DFT results

At the RPBE//rev-vdW-DF2 level, the reaction Rh(acac)(cod)* → Rh(CH3C(O)CHC(CH2)O)(cod)* + H* on Rh(111) precovered with 5.1 O per nm² (1.57 nm² cell, acac: acetylacetonate, cod: 1,5-cyclooctadiene) shows a change in apparent activation energy relative to the clean surface, both measured from the gas phase of 1.06 eV.